{"compound": "InGaZnO4", "space_group": "P2/m, monoclinic", "system": "Sn_Ga–V_Zn pair, Ga and Zn ordered in rows, charge 0, spin 1/2, about C1 symmetry, nucleus: Zn with 4 O at 1.96 to 2.01 Å, 4.4 Å from the atom with the most spin", "method": "r2SCAN on HSE06 geometries", "remark": "this charge is never the stable one", "quadrupole coupling constant of ⁶⁷Zn [MHz]": 6.23, "N↑ − N↓ in the atom's Voronoi cell [electrons]": 0.006}
{"compound": "wurtzite ZnO", "space_group": "P63mc", "system": "Sn on Zn's site, charge +1, spin 1/2, about C3v symmetry, nucleus: Zn with 4 O at 1.94 to 2.05 Å, 3.29 Å from the atom with the most spin, mean of 3 alike", "method": "r2SCAN on HSE06 geometries", "remark": "probably depends on the cell's size", "quadrupole coupling constant of ⁶⁷Zn [MHz]": 18.0, "N↑ − N↓ in the atom's Voronoi cell [electrons]": 0.009}